First-principles data

r2SCAN+rVV10 gives antipolar orthorhombic (Pbca) HfO2 with La on 3.12% of the cation sites and Nb on 3.12% of the cation sites (stress-free, one quasi-random Hf30LaNbO64 cell) (remark: not checked against measurements) a ΔE vs. Pca2_1 of -19.9 meV per formula unit.
transition-state theory on HSE06-D3(BJ)//r2SCAN+rVV10 predicts that the reaction H2O(g) → OH* + H* (dissociative adsorption; OH goes to the Si atom and H to the Ge atom) at the two atoms of one dimer (bare Si and bare Ge) on otherwise H-terminated Si(001)-(2×1) (2.36 nm² cell) (remark: r2SCAN+rVV10 missed its lab check on barriers) has a log10 of the rate constant in s⁻¹ from the adsorbed state at 800 °C of 11.0 and a log10 of the rate constant in s⁻¹ from the adsorbed state at 1000 °C of 11.2.
r2SCAN+rVV10 gives non-polar orthorhombic HfO2 (space group Pbcn) co-doped with 6.25 cat.% Ca and 6.25 cat.% Mo (stress-free, one quasi-random Hf28Ca2Mo2O64 cell) an ECN of O of 2.7 and a mean bond length around O of 2.058 Å.
DFT-LDA gives Mn-decorated Σ5 (310)[001] symmetric tilt GB in face-centred cubic Cu (substituting for Cu, 2.47 solute atoms per nm²) a magnetic moment of the Mn solute of 3.76 Bohr magnetons.
HSE06 hybrid DFT predicts that near-interface V_Si in a SiO2/Si0.75Ge0.25(110) stack (Si0.75Ge0.25 strained to Si) (4.5 Å into the Si0.75Ge0.25 from interface 2, at a site bonded to 1 Ge + 3 Si) (remark: one site in one model; this method missed its lab check) has a Fermi contact coupling of 29Si at the atom carrying the most spin, charge state +1 of -202.5 MHz.
PBE0-D3(BJ) gives the gas-phase reaction Ti(C5Me5)(OMe)3 → Ti(C5Me5)H(OMe)2 + HCHO an imaginary frequency of the transition state (absolute value) of 248 cm-1, a TS C-H bond distance (cleaving bond) of 1.491 Å, a TS Ti-O bond distance (cleaving bond) of 3.038 Å and an internuclear distance of the partially formed Ti-H bond in the activated complex of 1.770 Å.
HSE06 hybrid DFT predicts that N on C's site next to a vacancy of C in 3C-SiC [F-43m] (in its lowest form at each charge) (remark: not checked against measurements) has a relaxation volume in charge state 0 of -2.9 Å³, a lowest (most negative or least positive) strain derivative of the formation energy among defect orientations, (001) biaxial tension, q = 0 of 31 meV/%, a maximum dE_f/dε over defect orientations for biaxial tensile strain in the (001) plane, charge state 0 of 67 meV/%, a strain sensitivity of the defect formation energy under [110] uniaxial tensile stress, signed minimum over orientations (q = 0) of -102 meV/% and a highest slope of formation energy vs. tensile strain among defect orientations, uniaxial stress along [110], charge 0 of 173 meV/%.
LAK on r2SCAN geometries gives a Ga atom (bonded to 5 O; 3.31 Å from the defect) at interstitial H (charge -1; as H on metal; nearest metals In at 1.9 Å, In at 1.9 Å, Zn at 2.7 Å, In at 3.2 Å and In at 3.3 Å) in amorphous multicomponent oxide with In, Ga and Zn cations in a mole ratio of 3:2:1 (remark: such values missed their lab check; a learned potential made the glass; usually not the lowest form at this charge) a ⁷¹Ga quadrupolar coupling constant C_Q of 9.1 MHz.